Computed values

free-standing (101) slab of nonpolar orthorhombic (Pbcn) Hf0.5Zr0.5O2 with 8 cation layers, indices defined for lattice constants 4.9, 5.7, 5.2 Å, hafnium and zirconium occupying alternate planes, nothing adsorbed | one-shot HSE06 on r2SCAN+rVV10 orbitals and geometries (remark: not checked against measurements) | bulk energy difference ΔE, parent phase minus monoclinic (P21/c) phase 82.2 meV per cation
low-cristobalite SiO2 (101) facet terminated by single silanols at 4.9/nm², Cl atom (in BCl3HHfO2; bonded to Hf; one of 3 alike) of the adsorbed product of the step B-O-H* + HfCl4 → B-O-HfCl3* + HCl (earlier: BCl3 binds at O-H and loses Cl as HCl, then H2O replaces the grafted group's Cl with OH, releasing HCl (twice)), surface concentration Γ = 0.61 nm⁻² | r2SCAN ΔSCF on r2SCAN+rVV10 geometries (remark: its lab check passed, but had no case like this; the product may have lower forms) | Cl 2p3/2 BE (vs. E_vac of the adsorbate-free surface, one-point calibration to experiment) 204.44 eV
HI adsorbed on Mo(111) | detailed balance with unit sticking on RPBE//rev-vdW-DF2 (remark: the same calculation in rev-vdW-DF2 missed its lab check on binding energies) | log10(k_des/s⁻¹) at 200 °C 13.3 | log10(k_des/s⁻¹) at 300 °C 13.5 | log10(k_des/s⁻¹) at 400 °C 13.7
bare Cu(100), reaction SiMe3(NMe2) → SiMe3* + NMe2* (SiMe3(NMe2) = (dimethylamino)trimethylsilane), 1.01 nm² cell, gas at 10 Pa | transition-state theory on optB88-vdW//r2SCAN+rVV10 (remark: r2SCAN+rVV10 missed its lab check on sticking probabilities; a lower path may exist; with estimated vibrations) | log k (base 10, k in s⁻¹) for the surface reaction from the adsorbed state at 250 °C -4.4